First-principles data

crystal  system  method  remark  result
silanol-terminated alpha-cristobalite SiO2 (101) surface, 4.9 OH nm⁻², all single silanols  etch step (*O)SiF3 + HF(g) → *OH + SiF4(g) (HF breaking the last Si-O back bond; once the site has reacted with 2 HF), simulation cell with a 1.63 nm² cross-section parallel to the surface  transition-state theory on r2SCAN+rVV10  this method missed its lab check on barriers  log10 of the reaction rate per free site (s⁻¹) from the gas at 1 Torr and 250 °C -3.1; log10 of the reaction rate per free site (s⁻¹) from the gas at 1 Torr and 600 °C -1.0; log10 k_ads→TS (s⁻¹) at 25 °C, adsorbed state as reactant -8.2; log10 k_ads→TS (s⁻¹) at 250 °C, adsorbed state as reactant 0.6; log10 k_ads→TS (s⁻¹) at 600 °C, adsorbed state as reactant 5.3
Si(100)-2×1 with both atoms of every dimer capped by a single H  reaction Si-H* + MoCl5 → Si-MoCl4* + HCl (ligand exchange on a hydrogen-ended surface), cell cross-section 1.18 nm² parallel to the surface  transition-state theory on r2SCAN+rVV10  not checked against measurements  log10 of the reaction rate per free site in s⁻¹ from the gas at 1 Torr and 100 °C -0.2; log10 of the reaction rate per free site in s⁻¹ from the gas at 1 Torr and 200 °C -0.1; log10 of the reaction rate per free site in s⁻¹ from the gas at 1 Torr and 300 °C -0.1; log10 of the reaction rate per free site in s⁻¹ from the gas at 1 Torr and 400 °C 0.0; log10 k_ads→TS (k in s⁻¹) at 100 °C 3.4; log10 k_ads→TS (k in s⁻¹) at 200 °C 5.4